Calculated properties

At the DFT (r2SCAN) level, a Ga atom (with a share of the trapped electrons; neighbours O at 1.85, 1.86 and 1.93 Å; nearest metal In at 2.73 Å; 1.71 Å from the defect) at an O vacancy (charge 0; the missing O was bonded to 2 In and 1 Ga; nearest metals In at 1.4 Å, Ga at 1.7 Å, In at 2.2 Å, Ga at 3.7 Å and Ga at 3.7 Å) in InGaZnO₄ (amorphous) (remark: a learned potential made the glass) shows a change in s-orbital occupation in the atomic sphere relative to the same atom in the defect-free structure of 0.07.